Calculated properties

crystal & space group & method & mean hole mass [mₑ] \\
\hline
BiOAt & Pnma, no. 62 & r²SCAN+rVV10, averaged at 300 K & 0.62 \\